Computed values

At the HSE06 level, Sb substituting for As in Sc4AsSe3 (space group I4/mmm) (1 in 4) (remark: doubtful: it includes the strain energy of another functional's geometry) shows a ΔE$_{sub}$ of 1.36 eV.
At the r2SCAN level, neutral H$_\text{i}$ in Cu$_2$MgRh (space group P4/mmm, #123) (32-atom cell, from the pure elements) shows a formation energy of -0.34 eV.
At the HSE06 level, Cl$_\text{Br}$ (2-fold site) in Br$_3$K (space group R$\bar{3}$m, #166) (1 in 24) shows a ΔE$_{sub}$ of 0.29 eV.
According to r2SCAN, Mn$_\text{Zr}$ in SiZr$_2$ (space group I4/mcm, #140) (1 in 16) (remark: doubtful: it includes the strain energy of another functional's geometry) has a ΔE$_{sub}$ of 1.69 eV.
At the r2SCAN level, SeSr$_4$Te$_3$ (space group Cmmm, #65) shows a bulk modulus B of 37 GPa.
At the PBEsol level, Sr4Ni8GaSiGe2 (space group Pm) shows a V/N of 18.6 Å3/atom.
According to TASK, Ag$_\text{Mg}$ in HgMgSe$_2$ (space group I$\bar{4}$2d, #122) (1 in 10) has a calculated largest energy gap near the Fermi level of 1.688 eV and a calculated energy separation between the highest filled and lowest empty states of 0.000 eV.
According to HSE06, Ca$_\text{Ba}$ (site 1 of 2) in Ba$_3$O$_9$W$_2$ (space group R$\bar{3}$m, #166) (1 in 12) has a calculated largest energy gap near the Fermi level of 4.199 eV and a calculated energy separation between the highest filled and lowest empty states of 4.199 eV.
According to GAM, Ga$_\text{Mg}$ (site 2 of 2) in beta-MgMoO$_4$ (12.5% Ga) has a net magnetic moment of the simulation cell (spin only) of 1 Bohr magnetons and a largest single-site spin moment (m$_{max}$) of 0.557 Bohr magnetons.
According to EAM (force field), Fe$_3$Ni$_2$Pd$_3$Pt (space group Cm, #8) has a G$_H$ of 45.78 GPa, an aggregate Young's modulus Y (VRH) of 125.5 GPa, a highest zone-center phonon frequency of the computed cell of 248.2 1/cm, a formation energy referenced to the C2/m phases of Fe$_3$Pt$_4$Ni$_2$ and Fe$_3$Pd$_4$Ni$_2$ of 21.54 meV/atom, a Poisson's ratio (Voigt–Reuss–Hill average) of 0.371 and a longitudinal acoustic velocity (polycrystalline average) of 4.412 km s⁻¹.
According to PBEsol, CoCu (space group P4/nmm, #129) has a V/N of 10.9 Å3/atom.
According to r2SCAN, CrCsSe$_2$(11$\bar{2}$0) (space group R$\bar{3}$m, #166) (9.6 Å film) has an avg. NN distance r$_{NN}$ of 2.751 Å, a slab thickness between the outermost nuclei of 9.325 Å and a minimum nearest-neighbour distance of 2.408 Å.
According to GFN1-xTB (tight binding), Ca$_\text{Nb}$ in 2H-NbS$_2$ (1 in 8) has a DOS within ~0.4 eV of E$_F$ of 0.881 states/eV per atom.
At the r2SCAN level, BiMg$_2$O$_4$ (space group I4$_1$/amd, #141) shows a DOS within ~0.4 eV of E$_F$ of 0.279 states/eV per atom.
According to PBEsol, neutral V$_\text{O}$ (site 1 of 2) in FO$_4$PW (space group C2/c, #15) (28-atom cell) has a DOS within ~0.4 eV of E$_F$ of 0.550 states/eV per atom.
At the vdW-DF-C09 level, a nanosheet of Nb$_2$PtTe$_6$ (space group C2/m, #12) (1 layer) shows an E$_{vac}$ − E$_F$ of 4.75 eV.
According to r2SCAN, Ga$_2$GePd$_8$(001) (space group Immm, #71) (11.4 Å film) has an E$_{vac}$ − E$_F$ of 4.79 eV.
According to PBEsol, Cu$_\text{Mn}$ in Co$_3$FeMnNi$_3$ (space group Pmmm, #47) (1 in 4) (remark: doubtful: it relaxed to a cell whose proportions differ from the given one's by over 8%) has a ΔE$_{sub}$ of 0.50 eV.
According to PBEsol+DMFT, a neutral Tl vacancy in cubic perovskite TlMnCl3 (space group Pm-3m) (30-atom cell) has a long-time d-shell moment in the paramagnet (maximum over sites) of 4.837 Bohr magnetons and a largest instantaneous d-shell magnetic moment of 4.854 Bohr magnetons.
At the HSE06 level, AsIn$_6$N$_5$ (space group P3m1, #156) shows a calculated energy separation between the highest filled and lowest empty states of 0.000 eV.
According to r2SCAN, GaAl2As3 (space group P63mc) has a calculated smallest valence-to-conduction band gap at the same k-point of 1.531 eV.
According to PBEsol+DMFT, neutral V$_\text{Ga}$ (site 1 of 3) in Ga$_4$Pt$_3$RuY$_2$ (space group P$\bar{4}$m2, #115) (30-atom cell) has a long-time d-shell moment in the paramagnet (maximum over sites) of 0.061 Bohr magnetons and a largest instantaneous d-shell magnetic moment of 1.470 Bohr magnetons.
According to r2SCAN, the (110) surface of NbRhSb (space group F-43m) (8.7 Å film) has a conduction band minimum below the vacuum level of 4.40 eV.
According to r2SCAN, Al$_3$Hf$_2$Ti$_2$ (space group Cmmm, #65) has a unit-cell parameter a of 5.240 Å, a b lattice parameter of 9.078 Å, a c of 5.161 Å, a density of 7.219 g/cc, an avg. NN distance r$_{NN}$ of 2.667 Å and a mean bond length at the Hf site for 15-fold coordination of 3.104 Å.